Calculated properties

When LaYPt2Ga2 (space group P-3m1) is calculated with r²SCAN, the shear modulus is 28.6 GPa, the Young's modulus is 78.5 GPa, the Poisson ratio is 0.37, the density is 9.87 g/cm³, the hydrostatic bulk modulus is 92.5 GPa and the universal anisotropy index is 0.65.